Computed values

4H-Ge in P63/mmc, substitutional Te atom (TeGe) (site 2 of 2), 1 in 72 by r2SCAN (remark: doubtful) → energy of substitution 1.58 eV
tetragonal Ag2ZnGeTe4 in I-42m, Bi on the Te site (BiTe), 1 in 16 by LDA (remark: doubtful: it includes the strain energy of another functional's geometry) → energy of substitution 0.89 eV
monoclinic ordered Ba0.25Sr0.75ZrO3 in Pm, Nb on the Zr site (NbZr) (site 1 of 2), 1 in 8 by r2SCAN+D3(BJ)-ATM (remark: doubtful: it includes the strain energy of another functional's geometry) → energy of substitution 3.06 eV
cubic PtBiSe in P213, Pb on the Bi site (PbBi), 1 in 8 by PET-OMAD-S (machine-learned potential) → energy of substitution -0.14 eV